{"compound": "InSiAsO6", "space_group": "P-31c", "method": "HSE06", "atomic volume [Å³ per atom]": 9.9}